DFT results

Ge2BiSbS5 (Cm) / PET-MAD-S 1.6 (machine-learned potential) (remark: without LO-TO splitting) / highest Γ-point phonon frequency 293 cm-1